Task: estimate the DFT-r2SCAN result for AgPt3Y4 (space group Pm).
Answer: Re(ε) at 633 nm -1.4 and absorptive part ε2 of the complex permittivity for 633 nm light 12